Calculations on a surface Ti atom (bonded to H and 9 Ti; 0.1 Å below the adsorbate-free surface's top heavy atom) beside reacted HCOOH (split into CHO2 (on Ti) and H (on Ti)) on pristine Ti(0001) (coverage 0.84 × 10¹⁴ cm⁻²) with PBEsol ΔSCF on r²SCAN+rVV10 geometries (remark: its lab check passed, but had no case like this; other products may be lower) yield a Ti 2p3/2 binding energy (referenced to the Fermi level, calibrated to one measured line) of 453.56 eV and an E_B(Ti 2p3/2) − E_B(substrate Ti 2p3/2) of -0.18 eV.